First-principles data

Q: What does LDA give for a two-dimensional crystal of Ga1 S1 Sb1 Se2 (two layers, turned 180°, Se over Sb) (remark: doubtful)?
A: The VBM depth below vacuum is 5.31 eV.

Task: estimate the r²SCAN+D3(BJ) result for a two-dimensional crystal of indium(II) telluride.
Answer: VBM depth below vacuum 5.66 eV

Task: estimate the r²SCAN+D3(BJ) result for a two-dimensional crystal of Ga1 In1 S2 (two layers, turned 180°, S over In) (remark: doubtful).
Answer: VBM depth below vacuum 6.64 eV

Q: What does HSE06 give for a two-dimensional crystal of gallium(II) selenide (two layers, turned 180°, Se over Se)?
A: The VBM depth below vacuum is 6.07 eV.

Task: estimate the r2SCAN result for a sheet of HfSe2 (two layers, parallel, Se over a deeper Se).
Answer: VBM depth below vacuum 5.78 eV

Task: estimate the vdW-DF result for a two-dimensional crystal of S1 Se1 W1 (two layers, turned 180°, Se over S) (remark: doubtful).
Answer: VBM depth below vacuum 5.96 eV

Task: estimate the r2SCAN result for a sheet of MoSe2 (two layers, turned 180°, Se over a hollow).
Answer: VBM depth below vacuum 5.27 eV

Q: What does LDA give for a two-dimensional crystal of Ga2 S1 Se1 (remark: doubtful)?
A: The VBM depth below vacuum is 6.21 eV.

Task: estimate the LDA result for a two-dimensional crystal of Se1 Te1 Zr1 (two layers, turned 180°, Te over a hollow) (remark: doubtful: the smearing may have much effect on the result).
Answer: VBM depth below vacuum 5.65 eV

Q: What does PBE+D3(BJ) give for a two-dimensional crystal of indium(II) sulfide?
A: The VBM depth below vacuum is 6.42 eV.

Q: What does rev-vdW-DF2 give for a two-dimensional crystal of gallium monosulfide (two layers, parallel, S over S)?
A: The VBM depth below vacuum is 6.23 eV.

Task: estimate the LDA result for a sheet of BiSbSe3 (two layers, turned 180°, Se over a deeper Se) (remark: doubtful).
Answer: VBM depth below vacuum 5.70 eV

Task: estimate the HSE06 result for a sheet of Sb2SeTe2 (two layers, parallel, Se over a deeper Te) (remark: doubtful).
Answer: VBM depth below vacuum 4.62 eV

Q: What does rev-vdW-DF2 give for a sheet of MoTe2 (two layers, parallel, Te over Te)?
A: The VBM depth below vacuum is 5.08 eV.

Task: estimate the rev-vdW-DF2 result for a two-dimensional crystal of zirconium(IV) sulfide.
Answer: VBM depth below vacuum 6.55 eV

Q: What does r²SCAN+rVV10 give for a two-dimensional crystal of Ga1 In1 Se2 (two layers, parallel, Se over Se) (remark: doubtful)?
A: The VBM depth below vacuum is 6.16 eV.